Simulation summary

According to r2SCAN, tetragonal Bi2Ca2Sr2O (space group I4/mmm) has a formation energy of -1.8 eV atom⁻¹.

According to r2SCAN, tetragonal V2Ti (space group I4/mmm) has a formation energy of 0.0 eV atom⁻¹.

According to r2SCAN+rVV10, Cu2ZnGeTeS3 (space group Cm) has a formation energy of -0.4 eV atom⁻¹.

According to r2SCAN, Hf3TiN2 (space group Amm2) has a formation energy of -1.4 eV atom⁻¹.